Computed values

We ran TASK on interstitial O near the a-HfO2/a-InGaZnO4 interface (d = 0.7 Å into a-InGaZnO4 (interface 1), coordination 1 In + 1 O for charge +1 and 1 Ga + 1 In + 1 Zn for charge -2) (remark: one site in one model; shallow levels aren't counted; includes a wider rearrangement of the stack; the defect moves or rebonds away from this site; its depth differs with its charge) and found that its stable charge state at the VBM of amorphous InGaZnO4 is 1 e and its most stable charge state when EF lies at the CBM of a-InGaZnO4 is -2 e. When Zn-on-Al substitutional defect near the amorphous Al2O3/amorphous InGaZnO4 heterointerface (site in the amorphous Al2O3 film, 2.0 Å off interface 2, CN = 4 (O)) is calculated with HISS (remark: one site in one model; shallow levels aren't counted), the stable charge state at the VBM of amorphous InGaZnO4 is 1 e and the most stable charge state when EF lies at the CBM of a-InGaZnO4 is -1 e. We ran HISS on V_Ga near the a-SiO2/a-InGaZnO4 interface (at a depth of 2.6 Å in amorphous InGaZnO4 from interface 1) (remark: one site in one model; shallow levels aren't counted; the defect moves or rebonds away from this site; includes a wider rearrangement of the stack) and found that its stable charge state at the VBM of amorphous InGaZnO4 is 3 e and its most stable charge state when EF lies at the CBM of a-InGaZnO4 is -3 e.